DFT-PBE predicts that SrPSe₃ (space group P2₁/c) (biaxially strained by +1.5% in the (001) plane, cell otherwise fixed) has a mean distance to the nearest neighbour of 2.415 Å, a shortest distance from Sr to its first shell of neighbours of 3.226 Å and a longest distance from Sr to its first shell of neighbours of 3.400 Å.
PBE+D3(BJ) predicts that TaMoSe₄ (space group P6̄m2) (biaxially strained by +3% in the (0001) plane, cell otherwise fixed) has a mean distance to the nearest neighbour of 2.586 Å, a shortest distance from Ta to its first shell of neighbours of 2.604 Å and a longest distance from Ta to its first shell of neighbours of 2.604 Å.
DFT-PBEsol gives a sheet of NbWS4 a mean distance to the nearest neighbour of 2.411 Å, a height between the outermost atoms of 3.129 Å, a lattice constant a of 3.234 Å, a lattice constant b of 5.611 Å and a mean distance from the S site to its 3 nearest neighbours of 2.427 Å.
DFT-PBE predicts that Ag₄SbAs (space group P4mm) (+3% [100] uniaxial strain, lateral dimensions fixed) has a mean distance to the nearest neighbour of 2.793 Å, a shortest distance from Sb to its first shell of neighbours of 2.774 Å and a longest distance from Sb to its first shell of neighbours of 3.057 Å.
DFT-PBEsol predicts that NaBiS2 (space group P-6m2) (remark: doubtful) has a mean distance to the nearest neighbour of 2.638 Å.
DFT-r2SCAN gives TaNbSi₄ (space group P2) ([001], [100] shear strain component = +3.38%) a mean distance to the nearest neighbour of 2.560 Å, a shortest distance from Si to its first shell of neighbours of 2.529 Å and a longest distance from Si to its first shell of neighbours of 3.410 Å.
DFT-PBE gives Ag₁₁CuSn₄ (space group Amm2) (biaxially strained by +2.4% in the (001) plane, cell otherwise fixed) a mean distance to the nearest neighbour of 2.981 Å, a shortest distance from Sn to its first shell of neighbours of 2.981 Å and a longest distance from Sn to its first shell of neighbours of 3.166 Å.
DFT-PBE predicts that AsNbO₄ (space group Cmcm) (at the lattice parameters of AsVO₄) has a mean distance to the nearest neighbour of 1.942 Å and a mean distance from the Nb site to its 6 nearest neighbours of 2.010 Å.
DFT-PBEsol predicts that Co3Cu3Sn2 (space group Pmm2) (+2.4% uniaxial strain along [100], other dimensions held) has a mean distance to the nearest neighbour of 2.534 Å, a shortest distance from Cu to its first shell of neighbours of 2.479 Å and a longest distance from Cu to its first shell of neighbours of 2.858 Å.
DFT (LDA) gives Al2NP (space group P-4m2) (on the lattice of Ga2NP) a mean distance to the nearest neighbour of 2.070 Å and a mean distance from the Al site to its 4 nearest neighbours of 2.147 Å.
DFT-PBEsol gives a 2D form of Y₂Te₂Se a mean distance to the nearest neighbour of 2.951 Å, a height between the outermost atoms of 6.874 Å, a lattice constant a of 4.199 Å and a mean distance from the Y site to its 6 nearest neighbours of 2.972 Å.
DFT-r2SCAN gives corundum-type indium oxide (space group R3̄c) ([11̄00], [0001] shear strain component = +1.5%) a mean distance to the nearest neighbour of 2.126 Å, a shortest distance from In to its first shell of neighbours of 2.124 Å and a longest distance from In to its first shell of neighbours of 2.272 Å.
DFT-r2SCAN gives Si₃Ge₅ (space group Cm) (biaxially strained by +1.5% in the (001) plane, cell otherwise fixed) a mean distance to the nearest neighbour of 2.421 Å, a shortest distance from Si to its first shell of neighbours of 2.410 Å and a longest distance from Si to its first shell of neighbours of 2.452 Å.
DFT-PBEsol predicts that Ti4HgPbC2 (space group P-6m2) (+1% biaxial strain in the (11-20) plane, other dimensions held) has a mean distance to the nearest neighbour of 2.346 Å, a shortest distance from Pb to its first shell of neighbours of 3.036 Å and a longest distance from Pb to its first shell of neighbours of 3.160 Å.
rev-vdW-DF2 predicts that Pt₃SSe₅ (space group P3m1) (at the lattice parameters of Sn₃SSe₅) has a mean distance to the nearest neighbour of 2.539 Å and a mean distance from the Pt site to its 6 nearest neighbours of 2.542 Å.
DFT-PBEsol gives L12-ordered Fe₃Pt (+2% [001] uniaxial strain, lateral dimensions fixed) a mean distance to the nearest neighbour of 2.593 Å, a shortest distance from Pt to its first shell of neighbours of 2.593 Å and a longest distance from Pt to its first shell of neighbours of 2.619 Å.
DFT-PBEsol predicts that a 2D form of Sn₂CrWTe₆ (at the lattice parameters of Ge₂CrWTe₆) has a mean distance to the nearest neighbour of 2.725 Å, a height between the outermost atoms of 3.571 Å and a mean distance from the Sn site to its 4 nearest neighbours of 2.819 Å.
DFT-r2SCAN predicts that a sheet of NbS2 has a mean distance to the nearest neighbour of 2.478 Å, a height between the outermost atoms of 3.100 Å, a lattice constant a of 3.349 Å and a mean distance from the S site to its 3 nearest neighbours of 2.478 Å.
DFT-PBE predicts that WMo₃N₄ (space group P3̄m1) (biaxially strained by +4.5% in the (0001) plane, cell otherwise fixed) has a mean distance to the nearest neighbour of 2.224 Å, a shortest distance from W to its first shell of neighbours of 2.264 Å and a longest distance from W to its first shell of neighbours of 2.264 Å.
DFT-r2SCAN gives Ga5InP6 (space group P3m1) (on the lattice of Ga5InAs6) a mean distance to the nearest neighbour of 2.458 Å and a mean distance from the P site to its 4 nearest neighbours of 2.489 Å.
DFT-PBEsol gives InVO₄ (indium vanadate) (space group Cmmm) (at the lattice parameters of GaVO₄) a mean distance to the nearest neighbour of 1.828 Å and a mean distance from the In site to its 6 nearest neighbours of 2.029 Å.
DFT-PBEsol predicts that Ba2LaCu3O7 (space group Pmmm) (+1.6% biaxial strain in the (001) plane, other dimensions held) has a mean distance to the nearest neighbour of 2.121 Å, a shortest distance from O to its first shell of neighbours of 1.854 Å and a longest distance from O to its first shell of neighbours of 2.005 Å.
DFT-PBEsol gives VO₂ (vanadium dioxide) (space group Pbca) (at the lattice parameters of TiO₂) a mean distance to the nearest neighbour of 1.855 Å and a mean distance from the V site to its 6 nearest neighbours of 1.955 Å.
DFT-PBEsol predicts that Pt₃NiCu₈ (space group Pmmm) (+1.5% [100] uniaxial strain, lateral dimensions fixed) has a mean distance to the nearest neighbour of 2.589 Å, a shortest distance from Cu to its first shell of neighbours of 2.575 Å and a longest distance from Cu to its first shell of neighbours of 2.622 Å.
DFT-r2SCAN gives In₂GeSiO₇ (space group Cm) (biaxially strained by +3% in the (001) plane, cell otherwise fixed) a mean distance to the nearest neighbour of 1.779 Å, a shortest distance from O to its first shell of neighbours of 1.623 Å and a longest distance from O to its first shell of neighbours of 1.769 Å.
DFT-PBEsol gives FePt₂Li (space group P4/mmm) (at the lattice parameters of FePt₂Ni) a mean distance to the nearest neighbour of 2.632 Å and a mean distance from the Li site to its 12 nearest neighbours of 2.653 Å.
DFT-PBE gives Ag₅CuSn₂ (space group Pm) (+3% [100] uniaxial strain, lateral dimensions fixed) a mean distance to the nearest neighbour of 2.937 Å, a shortest distance from Sn to its first shell of neighbours of 2.935 Å and a longest distance from Sn to its first shell of neighbours of 3.114 Å.
DFT-PBEsol predicts that Si₂CGe (space group Cm) (biaxially strained by +2.4% in the (010) plane, cell otherwise fixed) has a mean distance to the nearest neighbour of 2.076 Å, a shortest distance from C to its first shell of neighbours of 1.913 Å and a longest distance from C to its first shell of neighbours of 2.159 Å.
DFT-PBE predicts that Heusler Co₂MnSb (space group Fm3̄m) has a mean distance to the nearest neighbour of 2.606 Å, a lattice constant a of 6.017 Å and a mean distance from the Sb site to its 8 nearest neighbours of 2.606 Å.
DFT-PBE gives a sheet of TiSnTeSSe2 (+0.5% biaxial strain in its plane) a mean distance to the nearest neighbour of 2.575 Å, a height between the outermost atoms of 3.647 Å, a shortest distance from Ti to its first shell of neighbours of 2.317 Å and a longest distance from Ti to its first shell of neighbours of 2.939 Å.
DFT-PBE predicts that V3Co (space group Pm-3n) (on the lattice of V3Rh) has a mean distance to the nearest neighbour of 2.457 Å and a mean distance from the Co site to its 12 nearest neighbours of 2.669 Å.
DFT-PBE gives LiV₂O₄ (space group P2₁/m) (-4.5% [001] uniaxial strain, lateral dimensions fixed) a mean distance to the nearest neighbour of 1.906 Å, a shortest distance from O to its first shell of neighbours of 1.825 Å and a longest distance from O to its first shell of neighbours of 2.099 Å.